Simulation summary

RuOF2 in Pca2_1 by r2SCAN+rVV10 => calculated bandgap in the monolayer limit 0.67 eV, calculated E_g,dir (monolayer) 0.81 eV
HfSe2S in P2_1/m by HSE06 => calculated bandgap in the monolayer limit 1.25 eV
Ca3MgI8 in R-3m by HSE06 => calculated bandgap in the monolayer limit 4.43 eV
NaOH in Cmcm by HSE06 => calculated bandgap in the monolayer limit 4.23 eV
MnPdO6 in P1 by HSE06 => calculated bandgap in the monolayer limit 1.88 eV
Ba3InN in P-1 by r2SCAN+rVV10 => calculated bandgap in the monolayer limit 0.00 eV
CaAu2GeSe4 in I222 by r2SCAN+rVV10 => calculated bandgap in the monolayer limit 2.40 eV, calculated monolayer bandgap with SOC 2.23 eV
C2H6O6P2Pu in P2_1/c by HSE06 => calculated bandgap in the monolayer limit 3.22 eV